Computed values

ScInTe3 (R3m) (temperature: 600, bands: hse06, carriers: electrons, doping: 19) was studied in derived from AMSET without the carriers' screening of phonons (r2SCAN's bands fitted to HSE06's, with spin-orbit coupling), and from the phonons' Boltzmann equation (r2SCAN+rVV10), where its peak figure of merit with electrons at 600 K for the lattice scaled from 300 K equals 0.425. chalcopyrite copper thiogallate (temperature: 300) was studied in derived from AMSET without the carriers' screening of phonons (r2SCAN's bands fitted to HSE06's, with spin-orbit coupling), and from the phonons' Boltzmann equation (r2SCAN+rVV10), where its peak figure of merit with electrons at 600 K for the lattice scaled from 300 K equals 0.064. Al2SbP (I-42d) was studied in derived from AMSET without the carriers' screening of phonons (r2SCAN's bands fitted to HSE06's, with spin-orbit coupling), and from the phonons' Boltzmann equation (r2SCAN), where its peak figure of merit with electrons at 600 K for the lattice scaled from 300 K equals 0.112. Within derived from AMSET without the carriers' screening of phonons (r2SCAN's bands fitted to HSE06's, with spin-orbit coupling), and from the phonons' Boltzmann equation (r2SCAN+rVV10), beta-indium(II) selenide is found to have a peak figure of merit with electrons at 600 K for the lattice scaled from 300 K of 0.083. Within derived from AMSET without the carriers' screening of phonons (r2SCAN's bands fitted to HSE06's, with spin-orbit coupling), and from the phonons' Boltzmann equation (r2SCAN), Be2GeSiAs4 (I-4) is found to have a peak figure of merit with electrons at 600 K for the lattice scaled from 300 K of 0.0367. Ga2BiS4 (P4/nnc) was studied in derived from AMSET without the carriers' screening of phonons (r2SCAN's bands fitted to HSE06's, with spin-orbit coupling), and from the phonons' Boltzmann equation (r2SCAN+rVV10), where its peak figure of merit with electrons at 600 K for the lattice scaled from 300 K equals 0.0307. Bi4Te3S3 (R3m) was studied in derived from AMSET without the carriers' screening of phonons (r2SCAN's bands fitted to HSE06's, with spin-orbit coupling), and from the phonons' Boltzmann equation (r2SCAN+rVV10), where its peak figure of merit with electrons at 600 K for the lattice scaled from 300 K equals 0.115. MgAg2SiSe4 (I-42m) was studied in derived from AMSET without the carriers' screening of phonons (r2SCAN's bands fitted to HSE06's, with spin-orbit coupling), and from the phonons' Boltzmann equation (r2SCAN), where its peak figure of merit with electrons at 600 K for the lattice scaled from 300 K equals 0.466. Within derived from AMSET without the carriers' screening of phonons (r2SCAN's bands fitted to HSE06's, with spin-orbit coupling), and from the phonons' Boltzmann equation (r2SCAN+rVV10), Cd2HgTe3 (Cc) is found to have a peak figure of merit with electrons at 600 K for the lattice scaled from 300 K of 0.51. Within derived from AMSET without the carriers' screening of phonons (r2SCAN's bands fitted to HSE06's, with spin-orbit coupling), and from the phonons' Boltzmann equation (r2SCAN+rVV10), MgCaS2 (R-3m) is found to have a peak figure of merit with electrons at 600 K for the lattice scaled from 300 K of 0.092. Ga2Te2Se (Cc) (temperature: 600, bands: hse06, carriers: electrons, doping: 19) was studied in derived from AMSET without the carriers' screening of phonons (r2SCAN's bands fitted to HSE06's, with spin-orbit coupling), and from the phonons' Boltzmann equation (r2SCAN+rVV10), where its peak figure of merit with electrons at 600 K for the lattice scaled from 300 K equals 0.471. Zn3SeS2 (Fdd2) was studied in derived from AMSET without the carriers' screening of phonons (r2SCAN's bands fitted to HSE06's, with spin-orbit coupling), and from the phonons' Boltzmann equation (r2SCAN+rVV10), where its peak figure of merit with electrons at 600 K for the lattice scaled from 300 K equals 0.0333. Within derived from AMSET without the carriers' screening of phonons (r2SCAN's bands fitted to HSE06's, with spin-orbit coupling), and from the phonons' Boltzmann equation (r2SCAN), GaAg2BO4 (I-4) is found to have a peak figure of merit with electrons at 600 K for the lattice scaled from 300 K of 0.156. alpha-mercury(II) sulfide was studied in derived from AMSET without the carriers' screening of phonons (r2SCAN's bands fitted to HSE06's, with spin-orbit coupling), and from the phonons' Boltzmann equation (r2SCAN+rVV10), where its peak figure of merit with electrons at 600 K for the lattice scaled from 300 K equals 0.388. Cu2CdSiSe3S (Cm) was studied in derived from AMSET without the carriers' screening of phonons (r2SCAN's bands fitted to HSE06's, with spin-orbit coupling), and from the phonons' Boltzmann equation (r2SCAN), where its peak figure of merit with electrons at 600 K for the lattice scaled from 300 K equals 0.191. Within derived from AMSET without the carriers' screening of phonons (r2SCAN's bands fitted to HSE06's, with spin-orbit coupling), and from the phonons' Boltzmann equation (r2SCAN+rVV10), Ba2GeP2 (P2_1/c) is found to have a peak figure of merit with electrons at 600 K for the lattice scaled from 300 K of 0.404.